crystal  symmetry  case  functional  result  measured
monoclinic gadolinium oxide  C2/m  -  r²SCAN (on a learned potential's structures, which DFT didn't relax again where its forces were small, with any size correction from that potential's own relaxations)  copper interstitial migration energy along the most favorable pathway 0.31 eV  -
Na<sub>2</sub>AgSb  Cmcm  temperature: 300  r²SCAN+rVV10  largest eigenvalue of κ<sub>lat</sub> (r2SCAN, phonon BTE, T = 300 K) 1.87 W m⁻¹ K⁻¹; isotropic average of the lattice thermal conductivity tensor at room temperature without isotopic disorder (phonon Boltzmann equation, r2SCAN meta-GGA) 1.40 W m⁻¹ K⁻¹; four-phonon (4ph) share of scattering among the phonons responsible for heat transport at room temperature from the Peierls–Boltzmann equation in r2SCAN 13.3 %; Λ<sub>50</sub> at room temperature (phonon BTE, r2SCAN) 19.6 nm; lattice contribution to the thermal conductivity along a at room temperature (Boltzmann transport, r2SCAN functional) 1.13 W m⁻¹ K⁻¹; lattice contribution to the thermal conductivity along b at room temperature (Boltzmann transport, r2SCAN meta-GGA) 1.20 W m⁻¹ K⁻¹  -
CsZr<sub>9</sub>Se<sub>12</sub>  P-62m  -  DFT-r2SCAN  shear modulus μ 18 GPa; modulus of elasticity in tension 48 GPa  -
Ba<sub>2</sub>Zr<sub>2</sub>CdAl<sub>7</sub>  P-3m1  -  DFT-r2SCAN  average volume per atom 26.9 Å^3/atom  -
Hf<sub>2</sub>SbSe<sub>6</sub>  P-31m  -  r²SCAN+rVV10  total magnetic moment per atom 0.00 Bohr magnetons per atom  -
PdPtBi<sub>2</sub>(010) slab  Cmcm  -  DFT-r2SCAN  surface energy σ 0.27 J/m^2  -
ThAu<sub>2</sub>TlAl  P4/nmm  -  DFT-r2SCAN  average volume per atom 22.2 Å^3/atom  -
barium sulfate  Pnma  -  DFT-HSE06  calculated minimum direct band gap 8.18 eV  -
Mg<sub>22</sub>Ti<sub>6</sub>O<sub>27</sub>  P2/m  -  DFT-r2SCAN  r2SCAN-calculated ε<sub>inf</sub> 4.26  -
EuAg<sub>12</sub>Cd<sub>11</sub>Ga<sub>12</sub>Te<sub>36</sub>  Cm  -  r²SCAN+rVV10  mass per unit volume 5.85 g/cm³; energy above the convex hull of competing phases 39 meV atom⁻¹; cohesive energy 2.90 eV per atom  -
Sc3Ir2Si3  Cmcm  -  DFT-r2SCAN  total magnetic moment per atom 0.00 Bohr magnetons per atom  -
Sc<sub>4</sub>Nb<sub>4</sub>PbC<sub>6</sub>  P2/m  -  DFT-r2SCAN  heat of formation -0.69 eV per atom  -
K4Zn3H2F8  I4/mmm  -  DFT-r2SCAN  mass per unit volume 3.48 g/cm³; energy above the convex hull of competing phases 70 meV atom⁻¹; cohesive energy 3.45 eV per atom  -
Na<sub>4</sub>Zn<sub>3</sub>Se<sub>5</sub>  Pnma  -  DFT-r2SCAN  total magnetic moment per atom 0.00 Bohr magnetons per atom  -
Pt<sub>3</sub>AuS<sub>4</sub>  Cmmm  -  DFT-r2SCAN  average volume per atom 19.5 Å^3/atom  -
LaNiO2(O2)  P-1  -  r²SCAN+U  mass per unit volume 5.74 g/cm³  -
Lu<sub>2</sub>OsAl<sub>3</sub>(11-20) slab  P6<sub>3</sub>/mmc  -  DFT-r2SCAN  surface energy σ 1.65 J/m^2  -
Sc<sub>2</sub>NbAlC<sub>2</sub>  P6<sub>3</sub>/mmc  -  DFT-r2SCAN  shear modulus μ 95 GPa; modulus of elasticity in tension 230 GPa  -
Na<sub>3</sub>AgSn<sub>2</sub>S<sub>6</sub>  C2/m  -  the study of doping limits (r²SCAN+rVV10, against HSE06's band edges)  p-type doping limit above the VBM 0.43 eV; n-type dopability limit below the conduction-band minimum (CBM) 0.51 eV; higher of the two doping limits, each measured into the gap from its band edge 0.51 eV  -
titanium(III) oxide  Fddd  -  r²SCAN+U  mass per unit volume 4.32 g/cm³; energy above the convex hull of competing phases 79 meV atom⁻¹  Ti2O3 (trigonal, R-3c): density 4.6 g/cm³
TaPt<sub>4</sub>Zn<sub>3</sub>  P4/mmm  -  DFT-r2SCAN  heat of formation -0.65 eV per atom  -
LaRh<sub>3</sub>O<sub>6</sub>  C2/m  -  DFT-r2SCAN  mass per unit volume 6.75 g/cm³; energy above the convex hull of competing phases 19 meV atom⁻¹; cohesive energy 5.35 eV per atom  -
monoclinic Ni4SmLa3  Pm, #6  -  DFT-r2SCAN  heat of formation -0.27 eV per atom  -
Sc8B8N3Cl  P3m1  -  DFT-r2SCAN  bulk modulus B<sub>0</sub> 170 GPa  -